Within r2SCAN-L, Mg₂PtSi [P6₃/mmc] is found to have an electronic density of states near the Fermi level (within about 0.2 eV) of 0.243 states/eV per atom.
Ti2MoAl [Fm-3m] was studied in AM05, where its electronic density of states near the Fermi level (within about 0.2 eV) equals 0.704 states/eV per atom and its mean carrier speed at the Fermi energy equals 3.208 10⁵ m/s.
Within WC, C₂GaInTa₄ [P6̄m2] (on the lattice of Ta4GaAlC2) is found to have an electronic density of states near the Fermi level (within about 0.2 eV) of 0.385 states/eV per atom.
AlZr₃ [P6̄m2] was studied in LDA, where its electronic density of states near the Fermi level (within about 0.2 eV) equals 1.184 states/eV per atom and its mean carrier speed at the Fermi energy equals 2.780 10⁵ m/s.
Within optB88-vdW, Ag₂Ca [Imma] is found to have an electronic density of states near the Fermi level (within about 0.2 eV) of 0.379 states/eV per atom.
Zr2MoAu [P4/mmm] (+2.25% shear strain between [100] and [001]) was studied in MS-PBEl, where its electronic density of states near the Fermi level (within about 0.2 eV) equals 0.768 states/eV per atom, its mean carrier speed at the Fermi energy equals 4.000 10⁵ m/s, its E_strained − E_unstrained equals 0.978 meV per atom and its τ_shear equals 0.822 GPa.
Co₃N [P6₃22] was studied in PBEsol+SOC, where its electronic density of states near the Fermi level (within about 0.2 eV) equals 1.241 states/eV per atom, its maximum atom-resolved spin moment equals 0.916 Bohr magnetons and its largest orbital moment magnitude on any atom equals 0.032 Bohr magnetons.
Within HSE06, CHfNZr [Pmma] is found to have an electronic density of states near the Fermi level (within about 0.2 eV) of 0.297 states/eV per atom.